Within HISS, ordered Mg₁.₂₅Cd₀.₇₅C in P4̄3m, no. 215 (remark: doubtful: the cell and its end members may not have kept one structure) is found to have an energy of mixing from Mg2C and Cd2C in the Fm-3m structure of -32.82 meV/atom.